compound & symmetry & theory & minimum vertical band gap from one-shot GW with spin-orbit coupling [eV] & smallest vertical gap minus band gap by single-shot GW including spin-orbit effects [eV] \\
\hline
In3GaO6 & R-3 & G0W0@r2SCAN (with r2SCAN's spin-orbit coupling added) & 3.49 & 0.10 \\
triclinic AlC3NS2Cl5 & P-1 & G0W0@r2SCAN & 2.25 & 0.00 \\